According to r2SCAN meta-GGA, VMo2C2 (R-3m, rhombohedral) has an a-axis length of 2.971 Å, a lattice parameter c of 21.63 Å, a density of 8.041 g/cm^3, a mean distance to the closest neighbouring atom of 2.095 Å and a closest atom–atom distance of 2.095 Å.

According to HSE06 hybrid DFT, a substitutional Fe impurity at the Cu site in Hf3Cu2Zn3 (P-62m, hexagonal) (substitution level 1/6) has a DOS within ~0.4 eV of EF of 0.550 states/eV per atom.

According to r2SCAN meta-GGA, Pb substituting for Ga (6-fold site) in KGa3 (F222) (1 in 18) has an a-axis length of 8.952 Å, a b of 9.026 Å, a lattice parameter c of 14.77 Å, a ⟨dNN⟩ (dopant site, 6-fold coordination) of 2.926 Å and a ΔV_atom/V_atom of 4.219 %.

According to PBEsol+D3, a (11-20) slab of Mg2Cd3S3Se2 (R3m, rhombohedral) (8.3 Å thick film) has a valence band maximum below the vacuum level of 5.79 eV.

According to HSE06 hybrid DFT, a (11-20) slab of RbY2TlS4 (P-6m2, hexagonal) (10.0 Å thick film) has a mean distance to the closest neighbouring atom of 2.772 Å, a vertical distance between the film's topmost and bottommost nuclei of 9.654 Å and a closest atom–atom distance of 2.566 Å.

At the HISS level, Sc5Al3N8 (R-3m, rhombohedral) shows a calculated largest gap near EF of 2.096 eV and a calculated HOMO-LUMO gap of 2.096 eV.

At the DFT (PBEsol) level, a (100) slab of RbK4F5 (C2/m, monoclinic) (11.0 Å thick film) shows an electron affinity of 1.30 eV.

At the r2SCAN meta-GGA level, a (110) slab of MoPAs (C2/m, monoclinic) (8.9 Å thick film) shows a mean distance to the closest neighbouring atom of 2.414 Å, a vertical distance between the film's topmost and bottommost nuclei of 8.258 Å and a closest atom–atom distance of 2.247 Å.

According to DFT (PBEsol), a (11-20) slab of NaNdSe2 (R-3m, rhombohedral) (4.2 Å thick film) has a magnetic moment per atom of 0.75 μB per atom.

At the HSE06 hybrid DFT level, the (010) surface of CdZn3S2Se2 (Cm) (5.9 Å film) shows a mean distance to the closest neighbouring atom of 2.352 Å, a vertical distance between the film's topmost and bottommost nuclei of 4.369 Å and a closest atom–atom distance of 2.258 Å.

At the HSE06 hybrid DFT level, Cs2NpBr6 (Fm-3m, cubic) shows a magnetic moment per atom of 0.33 μB per atom.

According to r2SCAN meta-GGA, FeCo3N (R-3m, rhombohedral) has a DOS within ~0.4 eV of EF of 0.621 states/eV per atom, a spin polarisation near the Fermi level of -77.38 % and a largest on-site spin moment of 3.245 μ_B.

According to BEEF-vdW, a substitutional In impurity at the Si site (site 1 of 3) in Zr2Co12Si7 (P-6, hexagonal) (substitution level 1/14) (remark: doubtful: the moment doesn't fit the electron count, so bands are partly filled on this k-mesh) has a total spin magnetic moment of the cell of 1.298 μ_B and a largest on-site spin moment of 0.101 μ_B.

According to DFT-LDA, a (110) slab of Hf3Au5 (P4/mmm, tetragonal) (9.9 Å thick film) has a work function Φ of 4.39 eV.

At the HSEsol level, Ta3Ni2 (I4/mmm, tetragonal) shows a calculated band-gap energy of 0.00 eV.

At the r2SCAN meta-GGA level, a substitutional Ta impurity at the Co site in dicobalt boride (I4/mcm, tetragonal) (substitution level 1/16) shows a substitutional energy of 0.21 eV.

According to HSE06 hybrid DFT, the (010) surface of HgZnSSe (Pm) (6.0 Å film) has an electron affinity of 3.91 eV.

At the BEEF-vdW level, neutral Fe on the Cu site in quadruple perovskite SrFe4Cu3O12 (simulation box of 40 atoms) shows a DOS within ~0.4 eV of EF of 0.533 states/eV per atom, a spin polarisation near the Fermi level of -28.80 %, a total spin magnetic moment of the cell of 25.71 μ_B and a largest on-site spin moment of 3.525 μ_B.

At the r2SCAN+D3(BJ) level, a (11-20) slab of MgSc4PdCu2 (R-3m, rhombohedral) (11.7 Å thick film) shows a work function Φ of 3.66 eV.

According to optB88-vdW, a neutral Si vacancy (site 1 of 2) in La8Si5As (I-4) (28-atom cell) has a DOS within ~0.4 eV of EF of 0.852 states/eV per atom.

At the DFT (PBEsol) level, the (100) surface of HfRuNiSi2 (I-4m2) (7.6 Å film) shows a DOS within ~0.2 eV of EF of 0.699 states/eV per atom.

At the HISS level, a (001) slab of WAlO4 (P2_1/c, monoclinic) (10.0 Å thick film) (remark: doubtful) shows an electron affinity of 4.46 eV.

At the HSE12s level, the (110) surface of CoCrO4 (Cmcm) (8.9 Å film) (remark: doubtful: this k-mesh is coarse for a metal) shows a valence band maximum below the vacuum level of 6.77 eV.

At the r2SCAN+SOC level, TaPd3 (P6_3/mmc, hexagonal) shows a DOS within ~0.2 eV of EF of 0.461 states/eV per atom.

According to HSE06 hybrid DFT, LiTiIrSn (F-43m, cubic) has a V/N of 15.2 Å3/atom.

At the r2SCAN meta-GGA level, Mg7Zn2Al2 (C2/m, monoclinic) shows an a-axis length of 7.357 Å, a b of 8.224 Å, a lattice parameter c of 7.424 Å, a density of 2.742 g/cm^3, a mean distance to the closest neighbouring atom of 2.778 Å and a cell angle beta (conventional cell) of 106.9 deg.

According to r2SCAN+D3(BJ), a sheet of RuSe2 (C2/m) (3 layers) has a cleavage energy of 0.48 J m⁻².

According to DFT-LDA, a neutral Cu interstitial in Cd5SSe4 (I-4) (30-atom cell) has a calculated HOMO-LUMO gap of 0.000 eV.

According to optB86b-vdW, a thin film exposing the (110) face of ThIrBi (≈7 Å thick, Th → La substitution at the outermost Th sites) has a DOS within ~0.2 eV of EF of 0.856 states/eV per atom.

At the PET-MAD-S 1.6 (machine-learned potential) level, the (010) surface of PdCu5Zn6 (Cmmm) (17.2 Å film) shows an E_surf of 1.46 J m⁻².

At the rev-vdW-DF2 level, a 2D form of manganese thiogallate (R3m, rhombohedral) (layer count 1) (remark: doubtful) shows a work function Φ of 5.76 eV.

According to WC, W5Ta4 (I4/mmm, tetragonal) has a DOS within ~0.4 eV of EF of 0.639 states/eV per atom.